Computed values

baddeleyite-type HfO2, substitutional Nb on the Hf site (Nb_Hf), spin-polarized, total moment 0 μB at charge state +1 and 1 μB at charge state 0 by HSE (remark: such barriers missed their lab check, and real ones can be far lower) → Marcus capture barrier (electron capture at charge +1) 0.29 eV